[HSE06] PdNi (space group Pm-3m): energy of formation = -0.06 eV/atom
[RPA@r2SCAN] WRh4 (space group I4/mmm): energy of formation = -0.07 eV/atom
[r2SCAN] Ba2AlTaO6 (space group Fm-3m): energy of formation = -3.30 eV/atom
[r2SCAN] ZrRu3B (space group Pm-3m): energy of formation = -0.50 eV/atom